First-principles data

| formula | case | method | remark | result |
|---|---|---|---|---|
| the gas-phase dissociative ionization e⁻ + Ru(MeCp)(dmpd) → Ru(dmpd) + MeCp⁺ + 2 e⁻ | dmpd: 2,4-dimethylpentadienyl | B2GP-PLYP-D3(BJ)//ωB97X-D3(BJ) | not checked against measurements; a ground state's spin is unsure | thermochemical threshold at 0 K 13.63 eV |
| Σ79 (10 7 3)[-111] symmetric tilt grain boundary in bcc Mo | - | DFT-PBEsol | the same calculation in r2SCAN missed its lab check | EGB 2.069 J/m2 |
| aqueous reaction in which the HO2⁻ anion oxidizes the germanium–silicon bond of the SiGe model cluster Ge(SiH3)F2-SiH3 | 3 further explicit waters, etchant at 1 mol/L, multistep oxidation | ωB97M-V/SMD//B3LYP-D4 | this method missed its lab check | electronic energy change on forming the reactant complex from the isolated reactants -50.9 kJ/mol; electronic energy change from the separated reactants to the first intermediate (adduct) -98.4 kJ/mol; electronic energy of the second transition state relative to the separated reactants (Si-O forms, Ge-Si breaks and Ge-O breaks) -47.1 kJ/mol; electronic energy of the second intermediate relative to the separated reactants (with the bond broken and nothing in its place) -114.8 kJ/mol; electronic energy of the third transition state relative to the separated reactants (Ge-O forms and O-O breaks) -62.7 kJ/mol; electronic energy of the exit-channel complex relative to the separated-reactant asymptote -575.5 kJ/mol |
| loss of one H atom from adsorbed CH2CCH2 to the surface, forming CH2CCH* and H*, on Al-terminated RuAl(100) | - | RPBE//rev-vdW-DF2 | not checked against measurements | reaction energy for separately adsorbed reactants and products 0.48 eV |